Relaxed structures from a DFT study of an adlayer of SiH on Si/Ti-terminated Ti5Si3(0001)

They can include metastable forms and reference structures, such as a clean host or a free molecule. Learned potentials proposed many of the starting structures, and made any amorphous part.

A slab (HSi37Ti54, net moment 2.8 μB), relaxed in rev-vdW-DF2 with the first 48 atoms held:
92
Lattice="12.894 0 0 -6.447 11.1665 0 0 0 25" pbc="T T F"
Si 6.447 0.807 6
Si 2.525 1.458 6
Si 10.369 1.458 6
Ti 0 1.858 6
Ti 4.838 2.793 6
Ti 8.056 2.793 6
Si 0 4.529 6
Si 3.922 5.18 6
Si 8.972 5.18 6
Ti 6.447 5.58 6
Ti -1.609 6.515 6
Ti 1.609 6.515 6
Si 6.447 8.251 6
Si -2.525 8.902 6
Si 2.525 8.902 6
Ti 0 9.303 6
Ti -4.838 10.237 6
Ti 4.838 10.237 6
Ti 4.298 0 7.276
Ti 8.596 0 7.276
Ti -2.149 3.722 7.276
Ti 2.149 3.722 7.276
Ti -4.298 7.444 7.276
Ti 4.298 7.444 7.276
Ti 1.609 0.929 8.552
Ti 11.285 0.929 8.552
Ti 6.447 1.864 8.552
Si 3.922 2.264 8.552
Si 8.972 2.264 8.552
Si 0 2.915 8.552
Ti 4.838 4.651 8.552
Ti 8.056 4.651 8.552
Ti 0 5.586 8.552
Si -2.525 5.987 8.552
Si 2.525 5.987 8.552
Si 6.447 6.637 8.552
Ti -1.609 8.373 8.552
Ti 1.609 8.373 8.552
Ti 6.447 9.308 8.552
Si -3.922 9.709 8.552
Si 3.922 9.709 8.552
Si 0 10.36 8.552
Ti 4.298 0 9.829
Ti 8.596 0 9.829
Ti -2.149 3.722 9.829
Ti 2.149 3.722 9.829
Ti -4.298 7.444 9.829
Ti 4.298 7.444 9.829
Ti -0.002 1.824 11.032
Ti -4.865 10.248 11.032
Si 6.448 0.77 11.095
Si 2.547 1.47 11.124
Si 10.336 1.479 11.101
Ti 4.86 2.809 11.089
Ti 8.02 2.806 11.076
Si -0.003 4.482 11.121
Si 3.889 5.203 11.097
Si 8.983 5.187 11.065
Ti 6.439 5.545 11.079
Ti -1.591 6.526 11.086
Ti 1.575 6.531 11.082
Si 6.449 8.21 11.085
Si -2.566 8.924 11.121
Si 2.559 8.923 11.101
Ti -0.003 9.266 11.084
Ti 4.883 10.259 11.08
Ti 4.313 0.021 12.541
Ti 2.173 3.725 12.54
Ti 10.691 3.76 12.527
Ti 8.599 7.382 12.527
Ti 4.305 7.473 12.547
Ti 2.163 11.163 12.545
Ti 1.434 0.835 13.48
Ti 11.247 1.028 13.529
Ti 6.419 1.837 13.475
Ti 4.8 4.642 13.475
Ti 8.069 4.659 13.464
Ti 0.003 5.615 13.469
Ti -1.591 8.366 13.473
Ti 1.631 8.387 13.478
Ti 6.518 9.224 13.506
Si -0.011 2.961 13.564
Si -3.889 9.684 13.568
Si 3.92 2.264 13.694
Si 8.903 2.292 13.675
Si -2.483 6.013 13.72
Si 2.502 6.012 13.67
Si 6.436 6.566 13.68
Si 3.98 9.76 13.692
Si 0.007 10.326 13.676
Si 5.873 10.878 15.26
H 6.292 9.39 15.498

A slab (HSi37Ti54, net moment 3.3 μB), relaxed in rev-vdW-DF2 with the first 48 atoms held:
92
Lattice="12.894 0 0 -6.447 11.1665 0 0 0 25" pbc="T T F"
Si 6.447 0.807 6
Si 2.525 1.458 6
Si 10.369 1.458 6
Ti 0 1.858 6
Ti 4.838 2.793 6
Ti 8.056 2.793 6
Si 0 4.529 6
Si 3.922 5.18 6
Si 8.972 5.18 6
Ti 6.447 5.58 6
Ti -1.609 6.515 6
Ti 1.609 6.515 6
Si 6.447 8.251 6
Si -2.525 8.902 6
Si 2.525 8.902 6
Ti 0 9.303 6
Ti -4.838 10.237 6
Ti 4.838 10.237 6
Ti 4.298 0 7.276
Ti 8.596 0 7.276
Ti -2.149 3.722 7.276
Ti 2.149 3.722 7.276
Ti -4.298 7.444 7.276
Ti 4.298 7.444 7.276
Ti 1.609 0.929 8.552
Ti 11.285 0.929 8.552
Ti 6.447 1.864 8.552
Si 3.922 2.264 8.552
Si 8.972 2.264 8.552
Si 0 2.915 8.552
Ti 4.838 4.651 8.552
Ti 8.056 4.651 8.552
Ti 0 5.586 8.552
Si -2.525 5.987 8.552
Si 2.525 5.987 8.552
Si 6.447 6.637 8.552
Ti -1.609 8.373 8.552
Ti 1.609 8.373 8.552
Ti 6.447 9.308 8.552
Si -3.922 9.709 8.552
Si 3.922 9.709 8.552
Si 0 10.36 8.552
Ti 4.298 0 9.829
Ti 8.596 0 9.829
Ti -2.149 3.722 9.829
Ti 2.149 3.722 9.829
Ti -4.298 7.444 9.829
Ti 4.298 7.444 9.829
Ti -0.001 1.832 11.033
Ti 4.86 10.252 11.033
Si 6.442 0.765 11.104
Si 2.554 1.48 11.081
Si 10.341 1.474 11.142
Ti 4.871 2.8 11.073
Ti 8.03 2.808 11.083
Si 0.004 4.488 11.118
Si 3.918 5.182 11.058
Si 9.006 5.205 11.104
Ti 6.458 5.548 11.073
Ti -1.571 6.53 11.085
Ti 1.594 6.524 11.084
Si 6.442 8.215 11.083
Si -2.551 8.917 11.089
Si 2.563 8.919 11.119
Ti 0.006 9.262 11.085
Ti -4.883 10.264 11.139
Ti 8.572 0.002 12.539
Ti 10.732 3.741 12.539
Ti 2.208 3.782 12.522
Ti 4.275 7.362 12.522
Ti -4.29 7.493 12.552
Ti -2.187 11.135 12.552
Ti 11.477 0.819 13.495
Ti 1.692 1.086 13.493
Ti 6.495 1.851 13.477
Ti 8.091 4.616 13.477
Ti 4.839 4.65 13.461
Ti -0.007 5.609 13.475
Ti -1.645 8.394 13.48
Ti 1.586 8.368 13.475
Ti 6.352 9.156 13.497
Si 0.012 2.962 13.568
Si 3.888 9.675 13.566
Si 9.007 2.244 13.669
Si 4.008 2.292 13.652
Si -2.505 6.017 13.676
Si 2.473 6.016 13.74
Si 6.466 6.549 13.652
Si -0.016 10.327 13.676
Si -4.043 9.779 13.797
Si -5.843 10.815 15.188
H -5.71 10.76 16.685

A slab (HSi37Ti54, net moment 0.4 μB), relaxed in rev-vdW-DF2 with the first 48 atoms held:
92
Lattice="12.894 0 0 -6.447 11.1665 0 0 0 25" pbc="T T F"
Si 6.447 0.807 6
Si 2.525 1.458 6
Si 10.369 1.458 6
Ti 0 1.858 6
Ti 4.838 2.793 6
Ti 8.056 2.793 6
Si 0 4.529 6
Si 3.922 5.18 6
Si 8.972 5.18 6
Ti 6.447 5.58 6
Ti -1.609 6.515 6
Ti 1.609 6.515 6
Si 6.447 8.251 6
Si -2.525 8.902 6
Si 2.525 8.902 6
Ti 0 9.303 6
Ti -4.838 10.237 6
Ti 4.838 10.237 6
Ti 4.298 0 7.276
Ti 8.596 0 7.276
Ti -2.149 3.722 7.276
Ti 2.149 3.722 7.276
Ti -4.298 7.444 7.276
Ti 4.298 7.444 7.276
Ti 1.609 0.929 8.552
Ti 11.285 0.929 8.552
Ti 6.447 1.864 8.552
Si 3.922 2.264 8.552
Si 8.972 2.264 8.552
Si 0 2.915 8.552
Ti 4.838 4.651 8.552
Ti 8.056 4.651 8.552
Ti 0 5.586 8.552
Si -2.525 5.987 8.552
Si 2.525 5.987 8.552
Si 6.447 6.637 8.552
Ti -1.609 8.373 8.552
Ti 1.609 8.373 8.552
Ti 6.447 9.308 8.552
Si -3.922 9.709 8.552
Si 3.922 9.709 8.552
Si 0 10.36 8.552
Ti 4.298 0 9.829
Ti 8.596 0 9.829
Ti -2.149 3.722 9.829
Ti 2.149 3.722 9.829
Ti -4.298 7.444 9.829
Ti 4.298 7.444 9.829
Ti 0.004 1.83 11.033
Ti 4.868 10.253 11.033
Si 6.444 0.767 11.096
Si 2.559 1.479 11.084
Si 10.345 1.472 11.126
Ti 4.872 2.805 11.079
Ti 8.031 2.805 11.087
Si 0.002 4.484 11.12
Si 3.909 5.186 11.066
Si 9.003 5.199 11.094
Ti 6.454 5.544 11.078
Ti -1.576 6.531 11.084
Ti 1.59 6.526 11.084
Si 6.446 8.213 11.099
Si -2.561 8.922 11.101
Si 2.567 8.923 11.121
Ti 0.003 9.265 11.084
Ti -4.879 10.266 11.079
Ti 8.579 0.017 12.54
Ti 10.721 3.727 12.541
Ti 2.2 3.753 12.527
Ti 4.296 7.381 12.527
Ti -4.304 7.456 12.544
Ti -2.175 11.16 12.547
Ti 11.451 0.826 13.479
Ti 1.648 1.032 13.506
Ti 6.474 1.835 13.474
Ti 8.095 4.64 13.475
Ti 4.823 4.66 13.464
Ti -0.002 5.606 13.472
Ti -1.635 8.387 13.479
Ti 1.583 8.361 13.469
Ti 6.381 9.226 13.53
Si 0.005 2.955 13.569
Si 3.888 9.677 13.564
Si 3.99 2.292 13.682
Si 8.974 2.261 13.689
Si -2.498 6.011 13.677
Si 2.482 6.01 13.715
Si 6.458 6.563 13.68
Si -3.994 9.734 13.689
Si -0.011 10.325 13.674
Si -5.909 10.813 15.261
H 1.611 0.76 15.497

A slab (H4Si40Ti54, net moment 1.2 μB), relaxed in rev-vdW-DF2 with the first 48 atoms held:
98
Lattice="12.894 0 0 -6.447 11.1665 0 0 0 25" pbc="T T F"
Si 6.447 0.807 6
Si 2.525 1.458 6
Si 10.369 1.458 6
Ti 0 1.858 6
Ti 4.838 2.793 6
Ti 8.056 2.793 6
Si 0 4.529 6
Si 3.922 5.18 6
Si 8.972 5.18 6
Ti 6.447 5.58 6
Ti -1.609 6.515 6
Ti 1.609 6.515 6
Si 6.447 8.251 6
Si -2.525 8.902 6
Si 2.525 8.902 6
Ti 0 9.303 6
Ti -4.838 10.237 6
Ti 4.838 10.237 6
Ti 4.298 0 7.276
Ti 8.596 0 7.276
Ti -2.149 3.722 7.276
Ti 2.149 3.722 7.276
Ti -4.298 7.444 7.276
Ti 4.298 7.444 7.276
Ti 1.609 0.929 8.552
Ti 11.285 0.929 8.552
Ti 6.447 1.864 8.552
Si 3.922 2.264 8.552
Si 8.972 2.264 8.552
Si 0 2.915 8.552
Ti 4.838 4.651 8.552
Ti 8.056 4.651 8.552
Ti 0 5.586 8.552
Si -2.525 5.987 8.552
Si 2.525 5.987 8.552
Si 6.447 6.637 8.552
Ti -1.609 8.373 8.552
Ti 1.609 8.373 8.552
Ti 6.447 9.308 8.552
Si -3.922 9.709 8.552
Si 3.922 9.709 8.552
Si 0 10.36 8.552
Ti 4.298 0 9.829
Ti 8.596 0 9.829
Ti -2.149 3.722 9.829
Ti 2.149 3.722 9.829
Ti -4.298 7.444 9.829
Ti 4.298 7.444 9.829
Ti 0.015 1.835 11.034
Ti -1.592 6.523 11.036
Ti -0.003 9.264 11.042
Si 10.367 1.466 11.072
Ti 4.856 2.803 11.052
Ti 8.049 2.791 11.085
Si -0.004 4.495 11.083
Si 3.887 5.203 11.086
Si 8.997 5.189 11.09
Ti 6.443 5.534 11.077
Ti 1.562 6.536 11.078
Si 6.45 8.204 11.102
Si 2.561 8.916 11.102
Ti 4.888 10.247 11.075
Ti -4.86 10.252 11.05
Si 6.449 0.76 11.165
Si 2.561 1.482 11.157
Si -2.559 8.917 11.152
Ti -2.145 3.717 12.499
Ti 2.125 3.781 12.526
Ti 8.579 7.402 12.527
Ti -2.153 11.163 12.54
Ti 2.222 11.157 12.508
Ti 4.307 7.449 12.558
Ti 1.468 0.815 13.499
Ti 11.32 0.976 13.477
Ti 4.723 4.638 13.486
Ti 8.083 4.63 13.478
Ti -0.063 5.545 13.493
Ti -1.416 8.294 13.487
Ti 1.651 8.491 13.542
Ti 6.538 9.219 13.53
Ti 6.398 1.989 13.554
Si 3.836 2.241 13.599
Si 8.996 2.262 13.632
Si 0.011 2.916 13.61
Si -2.529 5.989 13.608
Si -3.85 9.649 13.604
Si 0.021 10.436 13.579
Si 2.465 6.056 13.695
Si 6.45 6.572 13.689
Si 4.007 9.748 13.703
Si 6.412 4.343 15.291
Si 0.621 7.16 15.28
Si 5.873 10.865 15.288
H 0.148 5.685 15.496
H 6.315 9.377 15.513
H 4.907 4.557 15.589
Si 7.695 2.487 15.671
H 8.696 2.479 16.788

A slab (H4Si40Ti54, net moment 1.2 μB), relaxed in rev-vdW-DF2 with the first 48 atoms held:
98
Lattice="12.894 0 0 -6.447 11.1665 0 0 0 25" pbc="T T F"
Si 6.447 0.807 6
Si 2.525 1.458 6
Si 10.369 1.458 6
Ti 0 1.858 6
Ti 4.838 2.793 6
Ti 8.056 2.793 6
Si 0 4.529 6
Si 3.922 5.18 6
Si 8.972 5.18 6
Ti 6.447 5.58 6
Ti -1.609 6.515 6
Ti 1.609 6.515 6
Si 6.447 8.251 6
Si -2.525 8.902 6
Si 2.525 8.902 6
Ti 0 9.303 6
Ti -4.838 10.237 6
Ti 4.838 10.237 6
Ti 4.298 0 7.276
Ti 8.596 0 7.276
Ti -2.149 3.722 7.276
Ti 2.149 3.722 7.276
Ti -4.298 7.444 7.276
Ti 4.298 7.444 7.276
Ti 1.609 0.929 8.552
Ti 11.285 0.929 8.552
Ti 6.447 1.864 8.552
Si 3.922 2.264 8.552
Si 8.972 2.264 8.552
Si 0 2.915 8.552
Ti 4.838 4.651 8.552
Ti 8.056 4.651 8.552
Ti 0 5.586 8.552
Si -2.525 5.987 8.552
Si 2.525 5.987 8.552
Si 6.447 6.637 8.552
Ti -1.609 8.373 8.552
Ti 1.609 8.373 8.552
Ti 6.447 9.308 8.552
Si -3.922 9.709 8.552
Si 3.922 9.709 8.552
Si 0 10.36 8.552
Ti 4.298 0 9.829
Ti 8.596 0 9.829
Ti -2.149 3.722 9.829
Ti 2.149 3.722 9.829
Ti -4.298 7.444 9.829
Ti 4.298 7.444 9.829
Ti 0.013 1.852 11.042
Ti 4.855 2.808 11.05
Ti -1.596 6.531 11.036
Ti 1.579 6.535 11.039
Ti -4.871 10.263 11.038
Si 6.45 0.768 11.139
Si 10.35 1.474 11.083
Ti 8.038 2.801 11.087
Si -0.001 4.51 11.128
Si 3.884 5.204 11.094
Si 8.995 5.191 11.09
Ti 6.44 5.55 11.072
Si 6.452 8.226 11.09
Si -2.571 8.922 11.105
Si 2.568 8.914 11.107
Ti -0.005 9.249 11.083
Ti 4.883 10.263 11.072
Si 2.567 1.475 11.16
Ti -2.145 3.743 12.51
Ti 2.133 3.739 12.523
Ti 8.556 7.413 12.52
Ti 4.364 7.451 12.542
Ti -2.107 11.13 12.545
Ti 2.174 11.122 12.533
Ti 1.444 0.855 13.5
Ti 11.316 1.015 13.473
Ti 4.774 4.598 13.454
Ti 8.082 4.62 13.478
Ti 0.01 5.803 13.474
Ti -1.675 8.353 13.507
Ti 1.725 8.383 13.545
Ti 6.507 9.23 13.54
Ti 6.409 1.93 13.577
Si 3.849 2.213 13.594
Si 8.999 2.251 13.615
Si 0.002 2.997 13.62
Si -2.53 5.984 13.611
Si 2.552 5.992 13.598
Si -3.921 9.701 13.588
Si 6.462 6.56 13.716
Si 4.015 9.737 13.688
Si 0.028 10.319 13.697
Si 6.429 4.338 15.31
Si 0.066 8.147 15.289
Si 5.93 10.84 15.276
H 11.256 0.76 15.457
H -1.447 8.474 15.508
H 4.914 4.499 15.568
Si 7.707 2.476 15.671
H 8.728 2.477 16.771

A slab (H4Si40Ti54, net moment 1.2 μB), relaxed in rev-vdW-DF2 with the first 48 atoms held:
98
Lattice="12.894 0 0 -6.447 11.1665 0 0 0 25" pbc="T T F"
Si 6.447 0.807 6
Si 2.525 1.458 6
Si 10.369 1.458 6
Ti 0 1.858 6
Ti 4.838 2.793 6
Ti 8.056 2.793 6
Si 0 4.529 6
Si 3.922 5.18 6
Si 8.972 5.18 6
Ti 6.447 5.58 6
Ti -1.609 6.515 6
Ti 1.609 6.515 6
Si 6.447 8.251 6
Si -2.525 8.902 6
Si 2.525 8.902 6
Ti 0 9.303 6
Ti -4.838 10.237 6
Ti 4.838 10.237 6
Ti 4.298 0 7.276
Ti 8.596 0 7.276
Ti -2.149 3.722 7.276
Ti 2.149 3.722 7.276
Ti -4.298 7.444 7.276
Ti 4.298 7.444 7.276
Ti 1.609 0.929 8.552
Ti 11.285 0.929 8.552
Ti 6.447 1.864 8.552
Si 3.922 2.264 8.552
Si 8.972 2.264 8.552
Si 0 2.915 8.552
Ti 4.838 4.651 8.552
Ti 8.056 4.651 8.552
Ti 0 5.586 8.552
Si -2.525 5.987 8.552
Si 2.525 5.987 8.552
Si 6.447 6.637 8.552
Ti -1.609 8.373 8.552
Ti 1.609 8.373 8.552
Ti 6.447 9.308 8.552
Si -3.922 9.709 8.552
Si 3.922 9.709 8.552
Si 0 10.36 8.552
Ti 4.298 0 9.829
Ti 8.596 0 9.829
Ti -2.149 3.722 9.829
Ti 2.149 3.722 9.829
Ti -4.298 7.444 9.829
Ti 4.298 7.444 9.829
Ti 0.012 1.853 11.042
Ti -1.592 6.532 11.034
Ti 1.579 6.535 11.034
Ti -4.873 10.264 11.037
Si 10.35 1.474 11.077
Ti 4.853 2.803 11.051
Ti 8.022 2.81 11.089
Si 0.003 4.512 11.118
Si 3.885 5.204 11.071
Si 8.997 5.192 11.105
Ti 6.449 5.556 11.076
Si 6.454 8.229 11.088
Si -2.574 8.922 11.111
Si 2.569 8.912 11.104
Ti -0.005 9.249 11.086
Ti 4.881 10.262 11.073
Si 6.45 0.767 11.15
Si 2.564 1.471 11.157
Ti -2.125 3.749 12.507
Ti 2.13 3.726 12.52
Ti 8.545 7.407 12.529
Ti 4.377 7.451 12.537
Ti 2.175 11.106 12.531
Ti -2.107 11.132 12.555
Ti 4.814 4.573 13.372
Ti 1.453 0.853 13.5
Ti 11.333 0.998 13.459
Ti 8.123 4.644 13.54
Ti 0.029 5.795 13.474
Ti -1.671 8.355 13.507
Ti 1.728 8.367 13.542
Ti 6.509 9.217 13.547
Ti 6.399 1.903 13.624
Si 3.843 2.216 13.616
Si 9.003 2.245 13.555
Si 0.005 2.984 13.63
Si -2.516 5.987 13.604
Si 2.574 5.979 13.578
Si -3.918 9.696 13.585
Si 4.017 9.728 13.691
Si 0.034 10.312 13.704
Si 6.448 6.537 13.752
Si 0.072 8.127 15.286
Si 5.922 10.826 15.28
Si 6.31 4.197 15.353
H 11.27 0.766 15.453
H -1.44 8.461 15.507
Si 7.93 2.639 15.59
H 5.679 4.566 16.663
H 8.851 2.495 16.764

A slab (H6Si42Ti54, net moment 1.2 μB), relaxed in rev-vdW-DF2 with the first 48 atoms held:
102
Lattice="12.894 0 0 -6.447 11.1665 0 0 0 25" pbc="T T F"
Si 6.447 0.807 6
Si 2.525 1.458 6
Si 10.369 1.458 6
Ti 0 1.858 6
Ti 4.838 2.793 6
Ti 8.056 2.793 6
Si 0 4.529 6
Si 3.922 5.18 6
Si 8.972 5.18 6
Ti 6.447 5.58 6
Ti -1.609 6.515 6
Ti 1.609 6.515 6
Si 6.447 8.251 6
Si -2.525 8.902 6
Si 2.525 8.902 6
Ti 0 9.303 6
Ti -4.838 10.237 6
Ti 4.838 10.237 6
Ti 4.298 0 7.276
Ti 8.596 0 7.276
Ti -2.149 3.722 7.276
Ti 2.149 3.722 7.276
Ti -4.298 7.444 7.276
Ti 4.298 7.444 7.276
Ti 1.609 0.929 8.552
Ti 11.285 0.929 8.552
Ti 6.447 1.864 8.552
Si 3.922 2.264 8.552
Si 8.972 2.264 8.552
Si 0 2.915 8.552
Ti 4.838 4.651 8.552
Ti 8.056 4.651 8.552
Ti 0 5.586 8.552
Si -2.525 5.987 8.552
Si 2.525 5.987 8.552
Si 6.447 6.637 8.552
Ti -1.609 8.373 8.552
Ti 1.609 8.373 8.552
Ti 6.447 9.308 8.552
Si -3.922 9.709 8.552
Si 3.922 9.709 8.552
Si 0 10.36 8.552
Ti 4.298 0 9.829
Ti 8.596 0 9.829
Ti -2.149 3.722 9.829
Ti 2.149 3.722 9.829
Ti -4.298 7.444 9.829
Ti 4.298 7.444 9.829
Ti -1.596 6.538 11.042
Ti 1.597 6.536 11.036
Si 6.446 8.235 11.043
Ti 4.855 10.251 11.049
Si 6.446 0.767 11.1
Si 2.558 1.475 11.115
Ti 0.001 1.842 11.1
Ti 4.868 2.81 11.073
Ti 8.034 2.809 11.082
Si 0.002 4.528 11.105
Si 3.902 5.201 11.086
Si 9 5.209 11.106
Ti 6.449 5.57 11.068
Si -2.556 8.923 11.085
Si 2.554 8.922 11.105
Ti -0.004 9.25 11.08
Ti -4.859 10.261 11.075
Si 10.341 1.469 11.159
Ti -2.158 3.751 12.513
Ti 2.18 3.751 12.508
Ti -4.321 7.506 12.529
Ti 4.315 7.455 12.507
Ti -2.146 11.129 12.555
Ti 2.124 11.142 12.55
Ti 6.398 9.349 13.349
Ti 0.002 5.83 13.445
Ti 1.612 0.996 13.521
Ti 6.459 1.869 13.492
Ti 4.874 4.639 13.468
Ti 8.041 4.638 13.479
Ti -1.725 8.374 13.514
Ti 1.675 8.354 13.521
Ti 11.353 0.893 13.607
Si 9.013 2.24 13.617
Si 3.926 2.258 13.605
Si 0.017 3.024 13.576
Si -2.56 5.991 13.601
Si 2.553 5.987 13.609
Si 6.449 6.659 13.622
Si 3.922 9.704 13.651
Si -3.992 9.764 13.736
Si 0.001 10.302 13.701
Si 0.021 8.112 15.275
Si -6.076 10.833 15.345
H -1.487 8.466 15.505
Si -0.173 1.846 15.592
Si 5.274 3.044 15.558
Si 7.639 3.044 15.557
Si 6.453 5.094 15.559
H 6.783 10.072 16.637
H 4.494 2.61 16.767
H 8.411 2.612 16.771
H 0.17 2.699 16.777
H 6.45 5.98 16.772

A slab (H6Si42Ti54, net moment 1.2 μB), relaxed in rev-vdW-DF2 with the first 48 atoms held:
102
Lattice="12.894 0 0 -6.447 11.1665 0 0 0 25" pbc="T T F"
Si 6.447 0.807 6
Si 2.525 1.458 6
Si 10.369 1.458 6
Ti 0 1.858 6
Ti 4.838 2.793 6
Ti 8.056 2.793 6
Si 0 4.529 6
Si 3.922 5.18 6
Si 8.972 5.18 6
Ti 6.447 5.58 6
Ti -1.609 6.515 6
Ti 1.609 6.515 6
Si 6.447 8.251 6
Si -2.525 8.902 6
Si 2.525 8.902 6
Ti 0 9.303 6
Ti -4.838 10.237 6
Ti 4.838 10.237 6
Ti 4.298 0 7.276
Ti 8.596 0 7.276
Ti -2.149 3.722 7.276
Ti 2.149 3.722 7.276
Ti -4.298 7.444 7.276
Ti 4.298 7.444 7.276
Ti 1.609 0.929 8.552
Ti 11.285 0.929 8.552
Ti 6.447 1.864 8.552
Si 3.922 2.264 8.552
Si 8.972 2.264 8.552
Si 0 2.915 8.552
Ti 4.838 4.651 8.552
Ti 8.056 4.651 8.552
Ti 0 5.586 8.552
Si -2.525 5.987 8.552
Si 2.525 5.987 8.552
Si 6.447 6.637 8.552
Ti -1.609 8.373 8.552
Ti 1.609 8.373 8.552
Ti 6.447 9.308 8.552
Si -3.922 9.709 8.552
Si 3.922 9.709 8.552
Si 0 10.36 8.552
Ti 4.298 0 9.829
Ti 8.596 0 9.829
Ti -2.149 3.722 9.829
Ti 2.149 3.722 9.829
Ti -4.298 7.444 9.829
Ti 4.298 7.444 9.829
Ti 4.869 2.81 11.039
Ti 6.452 5.56 11.038
Ti 4.86 10.25 11.047
Si 6.444 0.772 11.107
Si 2.56 1.477 11.126
Si 10.338 1.471 11.131
Ti 0.001 1.821 11.094
Ti 8.017 2.823 11.077
Si 0 4.511 11.086
Si 3.915 5.193 11.11
Si 8.996 5.206 11.088
Ti -1.594 6.53 11.072
Ti 1.611 6.527 11.078
Si 6.448 8.22 11.063
Si -2.543 8.917 11.088
Si 2.559 8.927 11.117
Ti 0.005 9.263 11.083
Ti -4.849 10.252 11.058
Ti 8.587 0.036 12.55
Ti 10.682 3.726 12.517
Ti 2.185 3.751 12.511
Ti 4.306 7.439 12.521
Ti -4.289 7.489 12.524
Ti -2.164 11.138 12.539
Ti 0.019 5.69 13.439
Ti 6.416 9.351 13.37
Ti 1.613 0.96 13.545
Ti 6.394 1.839 13.51
Si 0 2.983 13.538
Ti 5.013 4.561 13.462
Ti 8.061 4.735 13.489
Ti -1.607 8.376 13.495
Ti 1.613 8.359 13.501
Ti 11.277 0.917 13.608
Si 3.906 2.256 13.6
Si -2.529 5.996 13.619
Si 2.586 5.968 13.641
Si 6.449 6.681 13.612
Si 3.904 9.701 13.621
Si 0.002 10.36 13.637
Si 8.916 2.288 13.706
Si -3.953 9.731 13.697
Si 6.998 3.374 15.289
Si -6.232 10.861 15.369
H 8.061 4.51 15.482
Si -0.167 1.885 15.577
Si -1.172 6.761 15.56
Si 1.187 6.758 15.56
Si 0.006 8.812 15.581
H 6.638 10.101 16.664
H 0.067 2.746 16.782
H -1.948 6.303 16.763
H 1.941 6.301 16.776
H -0.002 9.701 16.792

A slab (H6Si42Ti54, net moment 2.2 μB), relaxed in rev-vdW-DF2 with the first 48 atoms held:
102
Lattice="12.894 0 0 -6.447 11.1665 0 0 0 25" pbc="T T F"
Si 6.447 0.807 6
Si 2.525 1.458 6
Si 10.369 1.458 6
Ti 0 1.858 6
Ti 4.838 2.793 6
Ti 8.056 2.793 6
Si 0 4.529 6
Si 3.922 5.18 6
Si 8.972 5.18 6
Ti 6.447 5.58 6
Ti -1.609 6.515 6
Ti 1.609 6.515 6
Si 6.447 8.251 6
Si -2.525 8.902 6
Si 2.525 8.902 6
Ti 0 9.303 6
Ti -4.838 10.237 6
Ti 4.838 10.237 6
Ti 4.298 0 7.276
Ti 8.596 0 7.276
Ti -2.149 3.722 7.276
Ti 2.149 3.722 7.276
Ti -4.298 7.444 7.276
Ti 4.298 7.444 7.276
Ti 1.609 0.929 8.552
Ti 11.285 0.929 8.552
Ti 6.447 1.864 8.552
Si 3.922 2.264 8.552
Si 8.972 2.264 8.552
Si 0 2.915 8.552
Ti 4.838 4.651 8.552
Ti 8.056 4.651 8.552
Ti 0 5.586 8.552
Si -2.525 5.987 8.552
Si 2.525 5.987 8.552
Si 6.447 6.637 8.552
Ti -1.609 8.373 8.552
Ti 1.609 8.373 8.552
Ti 6.447 9.308 8.552
Si -3.922 9.709 8.552
Si 3.922 9.709 8.552
Si 0 10.36 8.552
Ti 4.298 0 9.829
Ti 8.596 0 9.829
Ti -2.149 3.722 9.829
Ti 2.149 3.722 9.829
Ti -4.298 7.444 9.829
Ti 4.298 7.444 9.829
Ti 6.435 5.543 11.046
Si 6.455 0.773 11.102
Si 10.344 1.481 11.105
Ti 0.001 1.841 11.086
Ti 4.849 2.802 11.073
Ti 8.028 2.806 11.073
Si -0.004 4.518 11.079
Si 3.891 5.206 11.08
Si 8.975 5.184 11.054
Ti -1.615 6.522 11.095
Ti 1.582 6.543 11.081
Si 6.439 8.217 11.056
Si -2.536 8.917 11.122
Si 2.555 8.925 11.089
Ti 0.009 9.268 11.092
Ti -4.844 10.223 11.084
Ti 4.865 10.259 11.094
Si 2.546 1.463 11.166
Ti 8.59 7.416 12.445
Ti 2.161 3.775 12.511
Ti 10.706 3.77 12.51
Ti 4.277 7.502 12.541
Ti -2.104 11.159 12.541
Ti 2.198 11.152 12.545
Ti 0.046 5.689 13.413
Ti 6.526 9.309 13.38
Ti 11.279 0.991 13.509
Ti 6.435 1.918 13.478
Ti 4.848 4.632 13.454
Ti 8.042 4.669 13.481
Ti -1.5 8.415 13.513
Ti 1.641 8.4 13.48
Ti 1.521 0.868 13.605
Si 3.866 2.241 13.606
Si 8.969 2.277 13.617
Si -0.014 2.994 13.553
Si 6.422 6.647 13.552
Si -3.852 9.718 13.649
Si -2.449 5.999 13.683
Si 2.526 6.025 13.684
Si 0.056 10.381 13.677
Si 4 9.757 13.755
Si -3.451 7.757 14.943
Si 6.025 10.816 15.343
Si 5.248 3.065 15.548
Si 6.417 5.114 15.536
Si 0.182 1.829 15.581
Si 7.615 3.072 15.56
H -4.227 7.468 16.19
H -0.184 2.698 16.748
H 6.425 6.026 16.732
H 6.059 10.088 16.657
H 4.471 2.638 16.761
H 8.383 2.653 16.783
